When cubic VC (vanadium monocarbide) in #225 (stretched along [111], otherwise unconstrained) is calculated with r2SCAN (remark: run without spin, though a magnetic state lies lower at the highest stress), the interatomic distance of the most elongated V-C neighbor pair at 0% strain in tension is 2.072 Å, the interatomic distance of the most elongated V-C neighbor pair at 1% strain in tension is 2.076 Å, the interatomic distance of the most elongated V-C neighbor pair at 2.5% strain in tension is 2.082 Å, the interatomic distance of the most elongated V-C neighbor pair at 5% strain in tension is 2.093 Å and the interatomic distance of the most elongated V-C neighbor pair at 7.5% strain in tension is 2.105 Å.